Crystal & Space group & Case & Theory & Remark & Result \\
\hline
GaMnMoC & P$\bar{3}$m1 & - & PBEsol & - & lattice parameter a 2.949 angstrom; unit cell dimension c 12.67 angstrom \\
Co$_2$Cu$_2$In$_3$Sb$_3$ & P3m1 & - & MACE-MPA-0 (machine-learned potential) & - & E$_{form}$ 0.01 eV atom⁻¹ \\
Fe$_3$Mg$_2$P & R$\bar{3}$m & - & WC & not the ground state & DOS within ~0.4 eV of E$_F$ 0.770 states/eV per atom; degree of spin polarisation around E$_F$ -33.45 %; largest on-site spin moment 1.611 μB \\
orthorhombic calcium titanium oxide & - & (001) facet, 8.0 Å thick film & PBEsol & - & electron affinity (EA) 3.90 eV \\